{"formula": "Sn2S3Se", "sg": "Cm", "case": "at 6 GPa", "xc": "r2SCAN+rVV10", "theoretical lowest direct band-gap energy E_dir [eV]": 1.037}
{"formula": "InAl3As4 (indium aluminum arsenide)", "sg": "P-4m2", "xc": "PET-OMAD-S (machine-learned potential)", "frequency of the lowest Γ-point optical mode (negative values denote imaginary frequencies) [1/cm]": 52.58}
{"formula": "intermetallic Ni3Cu4", "sg": "I4/mmm", "case": "at 16 GPa", "xc": "PBEsol", "volumetric change [%]": -6.818}
{"formula": "Ba2Bi", "sg": "I4/mmm", "xc": "PBE+D4", "mean atomic volume [Å3/atom]": 44.8}
{"formula": "Zn3InScO6 (zinc indium scandium oxide)", "sg": "R3m", "xc": "r2SCAN", "formation enthalpy [eV per atom]": -2.11}
{"formula": "intermetallic CoNiAl3", "sg": "R3m", "xc": "EAM (force field)", "elastic constant C44 [GPa]": 54.31, "ν_VRH": 0.290, "longitudinal wave speed cL in a polycrystal [km s⁻¹]": 6.391, "shear sound speed (polycrystalline) [km s⁻¹]": 3.478, "Debye temperature derived from elastic moduli [K]": 489.5}
{"formula": "BiNiO3 (bismuth nickel oxide)", "sg": "R3c", "xc": "revPBE", "remark": "doubtful: it includes the strain energy of another functional's geometry", "formation enthalpy [eV per atom]": -0.90}
{"formula": "F2 H1 In1", "sg": "P4/mmm", "case": "-2.4% biaxial strain in the (001) plane", "xc": "HSE06@PBE", "theoretical Eg [eV]": 2.51}